Computed values

compound; symmetry; functional; result
Ti2MoSe2Te4; P3m1; rVV10; atomic volume 26 Å³ per atom
SrVF6; Fm-3m; r²SCAN; "DOS spin polarization near EF 100 %; maximum site-projected spin moment 0.872 μ_B"
Pt2TaS6; C2/m; r2SCAN+rVV10; D(E) averaged from about 0.2 eV below to about 0.2 eV above EF 0.546 states/eV per atom
Sc4Ag2ZnAl intermetallic; R-3m; r²SCAN; bulk modulus 85 GPa